| formula | space group | functional | remark | result |
|---|---|---|---|---|
| Cs2RbSr2Br7 | I4/mmm | r2SCAN+rVV10 | - | electron DOS mass mde 0.39 mₑ; effective conduction band density of states (300 K) 6.1e+18 cm^-3; energy difference between the first and second conduction bands 0.57 eV; hole effective mass mh* 5.0 mₑ; valence band DOS mass 6.9 mₑ; valence band effective density of states Nv at room temperature 4.5e+20 cm^-3 |
| GdAu2O4 | C2/c | r²SCAN | - | mean Bader atomic volume of gadolinium 14.1 Å³; mean Bader atomic volume of gold 16.2 Å³; mean Bader atomic volume of oxygen 11.4 Å³ |
| Mn4Co3 | R-3 | r²SCAN | - | Mn 3d partial density of states at the Fermi level per eV per Mn atom 0.42; Co 3d partial density of states at the Fermi level per eV per Co atom 0.58 |
| CsIn(HPO4)2 | P-1 | r²SCAN | - | me* at 19° from the (010) plane normal 0.47 mₑ; effective mass mn* for electrons 18° away from [1−1−1] 0.51 mₑ; effective mass of electrons at an angle of 13° to the crystallographic a axis 0.60 mₑ |
| MgPd2Si | Cmcm | r²SCAN | - | formation energy -0.69 eV/atom |
| Na3CeU2N6 | C2/m | HSE06 | - | computed bandgap 2.41 eV |
| Na3Np2TaN6 | C2/m | r²SCAN | - | magnetization 0.28 T |
| VFeIrGa | F-43m | r²SCAN | - | d ln M/d ln V 1.61; bulk modulus under hydrostatic loading 212 GPa |
| Fe4Al3 | I4/mmm | r²SCAN | metallic, and in good metals electrons carry most of the heat | PBEsol Wiedemann-Franz electronic thermal conductivity κel at room temperature 14 W/m-K; bulk/shear modulus ratio 1.88; vl 6.53 km/s; shear wave velocity 3.64 km/s; average speed of sound 4.06 km/s; Debye temperature θD 517 K; theoretical minimum κL 1.4 W/m-K |
| Na5AcO4 | C2/m | r²SCAN | - | formation energy -1.87 eV/atom |
| C16H14NPS2 | Pc | HSE06 | - | computed min. direct gap 3.80 eV; computed Eg^SOC 3.76 eV |
| Co2PdPt | P4/nmm | r²SCAN | - | magnetization 1.04 T; P(EF) -56 % |
| C11H6Li2N6O | Ima2 | HSE06 | - | computed bandgap 4.06 eV |
| La2Ir2Te | P63/mmc | r2SCAN+rVV10 | metallic, and in good metals electrons carry most of the heat | bulk/shear modulus ratio 2.81; vl 3.85 km/s; shear wave velocity 1.89 km/s; average speed of sound 2.12 km/s; Debye temperature θD 210 K; theoretical minimum κL 0.47 W/m-K |
| BaLa(BO3)2 | R-3 | r²SCAN | - | magnetization 0.074 T; P(EF) -100 % |
| Ca3FeScSi3O12 | Ia-3 | r2SCAN+U | - | B0 149 GPa |
| PbCu2TeO6 | P1 | r²SCAN | - | computed min. direct gap 0.82 eV; computed Eg^SOC 0.81 eV |
| TaGaAl | Cmcm | r²SCAN | - | Al 3p orbital occupancy per atom 2.1; EF-referenced center of mass of the occupied Al 3p partial DOS -3.70 eV |
| CaMgSc4O8 | R3m | r²SCAN | - | electron DOS mass mde 1.7 mₑ; effective conduction band density of states (300 K) 5.4e+19 cm^-3; energy difference between the first and second conduction bands 0.00 eV; hole effective mass mh* 2.8 mₑ; valence band DOS mass 6.9 mₑ; valence band effective density of states Nv at room temperature 4.6e+20 cm^-3 |
| LaMg6Zn2 | P4/mmm | r²SCAN | - | electronic density of states at the Fermi level N(EF) 0.45 per eV per atom |
| C8H9CuN5O3S | P-1 | HSE06 | - | computed bandgap 2.32 eV |
| SrNiP2 | Cmcm | r²SCAN | - | formation energy -0.86 eV/atom |
| Cs2KTlF6 | C2/m | HSE06 | - | computed bandgap 5.85 eV |
| NaCuZrTe2S | C2/m | r²SCAN | - | CIELAB lightness 69; CIELAB a* -6; CIELAB b* 8; CIELAB chroma C* 10 |